methyl-terminated amorphous SiO$_2$ with residual OH (2.8 Si-CH$_3$ and 1.4 OH per nm²), a model of SiOCH, reaction O-H* + Ru(EtCp)(dmpd) → O-Ru(dmpd)* + EtCpH (Ru(EtCp)(dmpd) = (2,4-dimethylpentadienyl)(ethylcyclopentadienyl)ruthenium), 1.45 nm² cell; r2SCAN+rVV10 (remark: one patch of a glass that a learned potential made; the slab may have a lower form); d$_{TS}$(H–C) of the bond formed in the reaction: 1.16 Å; d$_{TS}$(Ru–O) of the bond formed in the reaction: 2.96 Å; d$_{TS}$(O–H) of the bond cleaved in the reaction: 1.79 Å; minimum possible magnitude of the transition state's imaginary frequency: 198 cm^-1